Simulation summary

compound  symmetry  system  method  remark  result
monoclinic Sb2O5  P2_1/c  -  PBEsol  doubtful  hole effective mass (harmonic mean over directions) 0.854 m0
YIn2AlO6  R3  +1.6% uniaxial strain along [0001], other dimensions held  PBE  -  hole effective mass (harmonic mean over directions) 2.432 m0; E(ε) − E(0) 2.168 meV/atom; stress along the uniaxial loading direction (positive for tension) 3.417 GPa